First-principles data

## C$_{16}$H$_{19}$NO$_{2}$S (P-1, no. 2)
r2SCAN+rVV10 results
quadrupole coupling size (S): 5.94 MHz
highest NQR line (S): 3.02 MHz

## Mg$_{3}$O(CO$_{3}$)$_{2}$ (I-42m, no. 121)
DFT-r2SCAN results
elastic constant (C11): 122 GPa
elastic constant (C12): 64.8 GPa
elastic constant (C13): 49.2 GPa
elastic constant (C33): 129 GPa
elastic constant (C44): 43.9 GPa
elastic constant (C66): 40.3 GPa

## Ag2Ga2Sn (C2/m)
DFT-r2SCAN results
absorption of a small sphere in water (400 to 700 nm): 8.1 μm²/μm³
absorption of a small sphere in water (700 to 1350 nm): 3.1 μm²/μm³

## Mn$_{2}$PtCu (I-4m2, no. 119)
DFT-r2SCAN results
magnetisation: 0.002 T
spin polarisation at Fermi level: -7 %

## Sc$_{2}$S$_{2}$ICl (Pmm2, no. 25)
r2SCAN+rVV10 results
field gradient Vzz (I): -15.9 ×10²¹ V/m²
field gradient's asymmetry (I): 0.27
quadrupole coupling size (I): 264 MHz
highest NQR line (I): 78.0 MHz
field gradient Vzz (Cl): -4.81 ×10²¹ V/m²
field gradient's asymmetry (Cl): 0.88

## BaHg2(BO3)2 (P-1)
r2SCAN shifted to the HSE06 gap results
onset of direct absorption at 1 per μm: 3.54 eV
computed onset above band gap: 0.77 eV
onset of direct absorption at 10 per μm: 4.32 eV
direct absorption at 589 nm: 0.00 per μm
efficiency of an ideal solar cell 0.5 μm thick by direct absorption: 0.8 %

## Ca2Sc4Sb3O2 (I4/mmm)
DFT-r2SCAN results
electrons per atom (filled shells, O 2p): 5.0
band centre from the Fermi level (filled shells, O 2p): -5.97 eV

## YIn$_{2}$AlS$_{6}$ (C2/c, no. 15)
r2SCAN+rVV10 results
band centre from the valence band top (filled shells, S 3p): -2.11 eV